CdB₂ZrS₃O₃ in P1, No. 1 by MACE-MPA-0 (machine-learned potential) → bulk modulus 34 GPa
CaNiC₂ in Amm2, No. 38 by GGA-PBEsol → bulk modulus 121 GPa
Be₂SiCN₄ in I2₁2₁2₁, No. 24 by GGA-PBEsol → bulk modulus 261 GPa
K₂Ti₂F₄BrCl₃ in I4mm, No. 107 by GGA-PBEsol → bulk modulus 50 GPa
ZnGa2SnAs4 in I-42m by PET-OMat-S (machine-learned potential) → bulk modulus 55 GPa
CaZnPtGe₂ in I4̄m2, No. 119 by PET-OMAD-S (machine-learned potential) (remark: doubtful: the cell is unstable against strain in DFT) → bulk modulus 90 GPa
SrYAgSe₃ in Cmcm, No. 63 by GGA-PBEsol → bulk modulus 50 GPa
GeSi5C6 in C222 by r²SCAN → bulk modulus 221 GPa
KRhSe₂ in R3m, No. 160 by GGA-PBEsol → bulk modulus 58 GPa
Hf₃C₂N in P3̄m1, No. 164 by GGA-PBEsol (remark: doubtful: two programs disagree under PBEsol) → bulk modulus 258 GPa
BaMgAu₂Si₂ in P3̄m1, No. 164 by GGA-PBEsol → bulk modulus 79 GPa
WRuCo₂ in P4/mmm, No. 123 by r²SCAN → bulk modulus 312 GPa
PbZrP₂O₈ in P3̄m1, No. 164 by LDA → bulk modulus 90 GPa
LiSr₂AgP₂ in P6̄m2, No. 187 by MACE-MPA-0 (machine-learned potential) → bulk modulus 52 GPa
half-Heusler ScPtSb by GGA-PBEsol → bulk modulus 126 GPa
ScNi₄Al in Cmmm, No. 65 by HSE → bulk modulus 157 GPa
Ba₄Zn₅Bi in C2/m, No. 12 by PET-MAD-S 1.6 (machine-learned potential) → bulk modulus 27 GPa
Fe₃Zn in Pm3̄m, No. 221 by MACE-MPA-0 (machine-learned potential) → bulk modulus 153 GPa
ordered Cs₀.₇₅Rb₀.₂₅Br in Cmmm, No. 65 by GGA-PBEsol → bulk modulus 13 GPa
LaCu₂Zn₂B in P4/mmm, No. 123 by GGA-PBEsol → bulk modulus 108 GPa
Zr₃Ti₃Ge₂As in P6̄2m, No. 189 by MACE-MPA-0 (machine-learned potential) → bulk modulus 147 GPa
Laves phase CsBi₂ in Fd3̄m, No. 227 by GGA-PBEsol → bulk modulus 31 GPa
MgHfIrIn in F-43m by PBEsol+D3(BJ)-ATM → bulk modulus 158 GPa
Al₂GeTe in I4̄2d, No. 122 by PET-MAD-S 1.6 (machine-learned potential) → bulk modulus 57 GPa
CdHg₂Zn₂Te₅ in I4̄m2, No. 119 by GGA-PBEsol → bulk modulus 45 GPa
RhSc2AlS6 in R-3 by PET-OMat-S (machine-learned potential) → bulk modulus 69 GPa
Li₃TaSSe₃ in R3m, No. 160 by PET-MAD-S 1.6+D3(BJ) (machine-learned potential) → bulk modulus 11 GPa
Ru2NiCu in R-3m by GGA-PBEsol → bulk modulus 263 GPa
InGa₂B₂As₅ in R3m, No. 160 by PET-OMAD-S (machine-learned potential) → bulk modulus 76 GPa
TiZr₂Se₃S₃ in P1, No. 1 by MACE-MPA-0+D3(BJ) (machine-learned potential) → bulk modulus 38 GPa
V4Mo2N3 in C2 by HSE → bulk modulus 317 GPa
NiPd₃In₄ in Im3̄m, No. 229 by PET-OMAD-S (machine-learned potential) → bulk modulus 129 GPa